Simulation summary

formula & system & functional & remark & result \\
\hline
hydroxylated rutile SnO2 (110) slab with 4.7 terminal OH/nm² and 4.7 bridging OH/nm² & tricarbonyl(trimethylenemethane)ruthenium adsorbed on a full inhibitor layer of (dimethylamino)trimethylsilane (bound by SiMe3(NMe2) + H* → SiC3H9* + C2H7N; 2.3 per nm²), cell footprint 1.29 nm², gas pressure set to 10 Pa & transition-state theory on optB88-vdW//r2SCAN+rVV10 & not checked against measurements; sensitive to the slab's thickness; with estimated vibrations & common logarithm of the fraction of sites occupied by the intact molecule at equilibrium at 250 °C, disregarding reactions -9.5 \\
Ru(0001), with a quarter layer of O in hcp hollows (2×2) & tricarbonyl(trimethylenemethane)ruthenium adsorbed on a full inhibitor layer of aniline (bound by aniline → C6H6N* + ½ H2; 4.0 per nm²), 1.76 nm² cell, gas at 10 Pa & transition-state theory on optB88-vdW//r2SCAN+rVV10 & not checked against measurements; with estimated vibrations & common logarithm of the fraction of sites occupied by the intact molecule at equilibrium at 250 °C, disregarding reactions -8.4 \\
bare cubic TaN(100), distorted & ethanol adsorbed, 1.54 nm² cell & r2SCAN+rVV10 & not checked against measurements; a structure isn't fully relaxed; the ideal slab's distortion is peculiar to this cell & adsorption energy of the intact molecule, negative when bound -1.29 eV \\
amorphous WO3 with 4.1 OH per nm² (a model of tungsten's native oxide), carrying the product of MoO2(acac)2 → MoO2(acac)* + acac* & H2 adsorbed, cell footprint 1.46 nm², gas pressure set to 10 Pa & transition-state theory on optB88-vdW//r2SCAN+rVV10 & not checked against measurements; one patch of a glass that a learned potential made; the precursor's own reaction is doubtful & common logarithm of the fraction of sites occupied by the intact molecule at equilibrium at 250 °C, disregarding reactions -7.3 \\
clean W(110) surface & reaction MoO2Cl2 → MoOCl2* + O* at a full inhibitor layer of aniline (bound by aniline → C6H6N* + ½ H2; 2.7 per nm²), simulation cell cross-section 1.48 nm² & r2SCAN+rVV10 & not checked against measurements; other bonds change too & reaction energy with the products still adsorbed, referenced to the separated reactants -3.45 eV \\
methylated amorphous SiO2 with 2.8 Si-CH3/nm² and 1.4 OH/nm² (model of SiOCH) & reaction O-H* + Co(iPr-amd)2 → O-Co(iPr-amd)* + HiPr-amd (Co(iPr-amd)2 = bis(N,N'-diisopropylacetamidinato)cobalt) at a full inhibitor layer of (dimethylamino)trimethylsilane (bound by SiMe3(NMe2) + H* → SiC3H9* + C2H7N; 0.7 per nm²), cell footprint 1.45 nm², gas pressure set to 10 Pa & transition-state theory on ωB97M-V//r2SCAN+rVV10 & not checked against measurements; from a constrained structure, not a true saddle; one patch of a glass that a learned potential made; the slab may have a lower form; with estimated vibrations & Arrhenius activation energy at 250 °C, relative to the adsorbed state 0.33 eV; log10 of the rate constant from the adsorbed state in s⁻¹ at 250 °C 8.3; base-10 logarithm of the reactive sticking coefficient, 250 °C -5.1 \\
hydroxylated m-ZrO2(-111) with 4.5 × 10¹⁴ bridging OH/cm² & reaction Mo(cht)(CO)3 → Mo(cht)(CO)2* + CO (Mo(cht)(CO)3 = tricarbonyl(cycloheptatriene)molybdenum), cell footprint 1.33 nm², gas pressure set to 10 Pa & transition-state theory on ωB97M-V//r2SCAN+rVV10 & r2SCAN+rVV10 missed its lab check on sticking probabilities; a lower, reacted state exists; the saddle may be that of another motion; with estimated vibrations & log10(k_rev/s⁻¹) at 250 °C 0.4; base-10 logarithm of the reactive sticking coefficient, 250 °C -14.1 \\
a-Ta2O5 (4.7 OH/nm²) bearing O-MoH(C5H5)2* formed by O-H* + Cp2MoH2 → O-MoH(C5H5)2* + H2 & H2 adsorbed, simulation cell cross-section 1.27 nm² & rev-vdW-DF2//r2SCAN+rVV10 & not checked against measurements; one patch of a glass that a learned potential made; the precursor's own reaction is doubtful; the slab has a lower form & adsorption energy of the intact molecule, negative when bound -0.06 eV \\
clean Cu(111) surface & (2,4-dimethylpentadienyl)(ethylcyclopentadienyl)ruthenium adsorbed on a full inhibitor layer of acetic acid (bound by AcOH → C2H3O2* + ½ H2; 6.7 per nm²), simulation cell cross-section 1.48 nm² & optB88-vdW//r2SCAN+rVV10 & not checked against measurements & adsorption energy of the intact molecule, negative when bound -0.58 eV \\
clean TiN(100) & MoO2Cl2 adsorbed on a full inhibitor layer of butylamine (bound by BuNH2 → C4H10N* + ½ H2; 5.6 per nm²), less one molecule per cell,, simulation cell cross-section 1.78 nm² & transition-state theory on r2SCAN+rVV10 & not checked against measurements; with estimated vibrations & activation energy of non-dissociative desorption at 400 °C (Arrhenius) 4.85 eV; log₁₀ of the Arrhenius prefactor for desorption of the intact molecule, in s⁻¹, at 400 °C 19.1; 250 °C rate constant for desorption as the intact molecule, as log10(k/s⁻¹) -27.7; 400 °C rate constant for desorption as the intact molecule, as log10(k/s⁻¹) -17.2; 550 °C rate constant for desorption as the intact molecule, as log10(k/s⁻¹) -10.6 \\
wurtzite CoO(0001) with 5.7 bridging OH per nm² (a model of cobalt's native oxide) & reaction Ru(tmm)(CO)3 → C7H5O3Ru* + H* (by C-H scission, and then H2O leaves to the gas; Ru(tmm)(CO)3 = tricarbonyl(trimethylenemethane)ruthenium) at a full inhibitor layer of aniline (bound by aniline + OH* → C6H6N* + H2O; 3.6 per nm²), less one molecule per cell,, 1.40 nm² cell & r2SCAN+rVV10 & not checked against measurements; other bonds change too & reaction energy with the products still adsorbed, referenced to the separated reactants 0.43 eV; overall energy change of reaction from isolated reactants to isolated products 1.07 eV \\
clean Co(0001) surface & reaction CoCp2 → Co(C5H5)* + C5H5* (CoCp2 = bis(cyclopentadienyl)cobalt) at a full inhibitor layer of butanethiol (bound by BuSH → C4H9S* + ½ H2; 6.1 per nm²), cell footprint 1.47 nm², gas pressure set to 10 Pa & transition-state theory on optB88-vdW//r2SCAN+rVV10 & not checked against measurements; a surface atom is drawn up, over an unknown barrier; from a constrained structure, not a true saddle; its electronic state is in doubt; the final products' energy is unknown; with estimated vibrations & log10 of the site-normalized net reaction rate in s⁻¹ at 150 °C, with competing channels neglected -50.7; log10 of the site-normalized net reaction rate in s⁻¹ at 250 °C, with competing channels neglected -41.3; log10 of the site-normalized net reaction rate in s⁻¹ at 350 °C, with competing channels neglected -34.9 \\
bare CoSi2(111) slab with a Si-Co-Si top trilayer & reaction HfCl4 → HfCl3* + Cl* at a full inhibitor layer of butanethiol (bound by BuSH → C4H9S* + H*; 3.6 per nm²), less one molecule per cell,, simulation cell cross-section 1.10 nm² & rev-vdW-DF2//r2SCAN+rVV10 & not checked against measurements & reaction energy with the products still adsorbed, referenced to the separated reactants -0.69 eV \\
bare β-Mo2N(001) & reaction SiMe3(NMe2) → C5H14NSi* + H* (by C-H scission, on the surface's metal atoms; SiMe3(NMe2) = (dimethylamino)trimethylsilane), 1.44 nm² cell & rev-vdW-DF2//r2SCAN+rVV10 & r2SCAN+rVV10 missed its lab check on barriers; its electronic state is in doubt; r2SCAN+rVV10's magnetism here may be an artefact; the slab has a lower form & activation energy from the adsorbed state 0.54 eV; ΔE‡ relative to the separated reactants -0.81 eV \\
amorphous Si2N2O (1.7 NH2/nm², 3.4 OH/nm², 3.4 NH/nm²) & reaction N-H* + Hf(NMe2)4 → N-Hf(NMe2)3* + HNMe2 (Hf(NMe2)4 = tetrakis(dimethylamido)hafnium) at a full inhibitor layer of (dimethylamino)trimethylsilane (bound by SiMe3(NMe2) + H* → SiC3H9* + C2H7N; 2.5 per nm²), cell footprint 1.18 nm², gas pressure set to 10 Pa & transition-state theory on HSE06-D3(BJ)//r2SCAN+rVV10 & not checked against measurements; its edge-sharing tetrahedra may be unusually reactive; one patch of a glass that a learned potential made; the slab has a lower form; with estimated vibrations & Arrhenius activation energy at 250 °C, relative to the adsorbed state 2.23 eV; log10 of the rate constant from the adsorbed state in s⁻¹ at 250 °C -15.5; log10(k_rev/s⁻¹) at 250 °C 9.0; base-10 logarithm of the reactive sticking coefficient, 250 °C -28.8 \\
amorphous HfO2 surface with an OH density of 6.7 nm⁻² & reaction CoCp(CO)2 → Co(C5H5)(CO)* + CO (CoCp(CO)2 = dicarbonyl(cyclopentadienyl)cobalt), cell footprint 1.19 nm², gas pressure set to 10 Pa & transition-state theory on HSE06-D3(BJ)//r2SCAN+rVV10 & r2SCAN+rVV10 missed its lab check on sticking probabilities; a higher saddle may lie on the way; one patch of a glass that a learned potential made; other bonds change too; the saddle may be that of another motion & Arrhenius activation energy at 250 °C, relative to the adsorbed state 1.44 eV; log10 of the rate constant from the adsorbed state in s⁻¹ at 250 °C -0.8; log10(k_rev/s⁻¹) at 250 °C 7.5; base-10 logarithm of the reactive sticking coefficient, 250 °C -9.0 \\
amorphous Al2O3 surface with an OH density of 7.2 nm⁻² & reaction MoCl5 → MoCl4* + Cl* at a full inhibitor layer of octylphosphonic acid (bound by OctPO3H2 → OctPO3H2*; 4.5 per nm²), less one molecule per cell,, simulation cell cross-section 1.11 nm² & HSE06-D3(BJ)//r2SCAN+rVV10 & not checked against measurements; a product has no bond to the surface, and might desorb; a surface atom is drawn up, over an unknown barrier; one patch of a glass that a learned potential made; the reference layer relaxed to a lower form; the slab has a lower form & reaction energy with the products still adsorbed, referenced to the separated reactants -1.40 eV \\
amorphous TiO2 (4.1 OH per nm²) with Mo(NtBu)2(NMe2)2 chemisorbed at a surface O-H site as O-Mo(NtBu)2(NMe2)* after loss of one dimethylamine molecule & reaction Mo(NtBu)2(NMe2)* + H2 → MoH(NtBu)(NHtBu)(NMe2)* (with further changes of bonds), cell footprint 1.46 nm², gas pressure set to 10 Pa & transition-state theory on rev-vdW-DF2//r2SCAN+rVV10 & not checked against measurements; one patch of a glass that a learned potential made; other bonds change too; the precursor's own reaction is doubtful; with estimated vibrations & log10 of the rate constant from the adsorbed state in s⁻¹ at 250 °C 5.5 \\
OH-terminated wurtzite ZnO(0001) with a bridging hydroxyl density of 5.6 nm⁻² & reaction MoCl5 → MoCl4* + Cl* at a full inhibitor layer of aniline (bound by aniline + OH* → C6H6N* + H2O; 4.9 per nm²), cell footprint 1.44 nm², gas pressure set to 10 Pa & transition-state theory on optB88-vdW//r2SCAN+rVV10 & not checked against measurements; a structure isn't fully relaxed; from a constrained structure, not a true saddle; the adsorbed precursor is ionized, so this holds only at about one per cell; the final products' energy is unknown; the polar slab has an unscreened field; with estimated vibrations & log10 of the site-normalized net reaction rate in s⁻¹ at 250 °C, with competing channels neglected -60.6; log10 of the site-normalized net reaction rate in s⁻¹ at 400 °C, with competing channels neglected -47.3; log10 of the site-normalized net reaction rate in s⁻¹ at 550 °C, with competing channels neglected -38.8 \\
a-Si3N4 slab terminated by NH2 (4.3 nm⁻²) and NH (4.3 nm⁻²) & reaction C2H2N3* + H2O → triazole + OH* at a full inhibitor layer of 1,2,4-triazole (bound by triazole + NH2* → C2H2N3* + NH3; 3.4 per nm²), simulation cell cross-section 1.16 nm² & ωB97M-V//r2SCAN+rVV10 & r2SCAN+rVV10 missed its lab check on layers' densities and losses; its edge-sharing tetrahedra may be unusually reactive; one patch of a glass that a learned potential made; the slab has a lower form & reaction energy with the products still adsorbed, referenced to the separated reactants -1.28 eV; overall energy change of reaction from isolated reactants to isolated products -0.19 eV; desorption energy of the gaseous by-product 1.08 eV \\
Si(100)-(2×1), with one OH and one H on each dimer, and every OH on the same side of the row & reaction Ru(tmm)(CO)3 → Ru(tmm)(CO)2* + CO (Ru(tmm)(CO)3 = tricarbonyl(trimethylenemethane)ruthenium) at a full inhibitor layer of (dimethylamino)trimethylsilane (bound by SiMe3(NMe2) + H* → SiC3H9* + C2H7N; 3.4 per nm²), 1.18 nm² cell & rev-vdW-DF2//r2SCAN+rVV10 & not checked against measurements; a surface atom is drawn up, over an unknown barrier; from a constrained structure, not a true saddle; its electronic state is in doubt; other bonds change too & ΔE‡ relative to the separated reactants 4.91 eV; activation energy from the adsorbed state 5.25 eV; change in transition-state energy on inhibition, inhibited minus uninhibited, most favourable site on each surface 3.74 eV \\
clean Pt(111) surface & H2 adsorbed on a full inhibitor layer of 3-hexyne (bound by hexyne → C6H9* + ½ H2; 3.0 per nm²), simulation cell cross-section 1.67 nm² & transition-state theory on rev-vdW-DF2//r2SCAN+rVV10 & r2SCAN+rVV10 missed its lab check on layers' densities and losses & 150 °C rate constant for desorption as the intact molecule, as log10(k/s⁻¹) 12.3; 250 °C rate constant for desorption as the intact molecule, as log10(k/s⁻¹) 12.3; 350 °C rate constant for desorption as the intact molecule, as log10(k/s⁻¹) 12.3; 450 °C rate constant for desorption as the intact molecule, as log10(k/s⁻¹) 12.2 \\
amorphous MoO3, OH coverage 4.1 nm⁻² (native MoOx model) & reaction O-H* + MoCl5 → O-MoCl4* + HCl at a full inhibitor layer of bis(dimethylamino)dimethylsilane (bound by SiMe2(NMe2)2 + H* → SiC4H12N* + C2H7N; 2.0 per nm²), cell footprint 1.46 nm², gas pressure set to 10 Pa & transition-state theory on optB88-vdW//r2SCAN+rVV10 & not checked against measurements; a structure isn't fully relaxed; from a constrained structure, not a true saddle; its electronic state is in doubt; one patch of a glass that a learned potential made; with estimated vibrations & log10 of the site-normalized net reaction rate in s⁻¹ at 250 °C, with competing channels neglected 2.5; log10 of the site-normalized net reaction rate in s⁻¹ at 400 °C, with competing channels neglected 1.8; log10 of the site-normalized net reaction rate in s⁻¹ at 550 °C, with competing channels neglected 1.5 \\
clean Mo(110) surface & reaction HfCp2Me2 → C12H15Hf* + H* (by C-H scission; HfCp2Me2 = bis(cyclopentadienyl)dimethylhafnium), simulation cell cross-section 1.12 nm² & RPBE//r2SCAN+rVV10 & r2SCAN+rVV10 missed its lab check on barriers; a lower path may exist; other bonds change too; the saddle may be that of another motion & ΔE‡ relative to the separated reactants 0.81 eV \\